First-principles data

NbPt₂S₃Se₃ (P3m1) by optB86b-vdW -> volume 20.2 Å³ per atom
K2SO3 (P-3m1) by GGA-PBEsol -> volume 17.7 Å³ per atom
RbKF₂ (R3̄m) by r²SCAN -> volume 20.5 Å³ per atom
ZrCo2P2 (P-3m1), at 4.5 GPa by HSE -> volume 13.3 Å³ per atom